formula	case	method	Co-O bond length of the newly formed bond in the product [Å]
α-cristobalite SiO2(101) with 4.9 single silanols per nm²	reaction O-H* + Co(acac)3 → O-Co(acac)2* + Hacac (first ligand exchange), 1.63 nm² cell	r2SCAN+rVV10	1.84